{"formula": "orthorhombic TiTaSi4", "sg": "Amm2", "xc": "GGA-PBEsol", "lattice constant a [Å]": 3.579, "lattice constant b [Å]": 3.534, "lattice constant c [Å]": 13.58, "density [g/cm³]": 6.598, "mean distance to the nearest neighbour [Å]": 2.507, "shortest distance between two atoms [Å]": 2.414}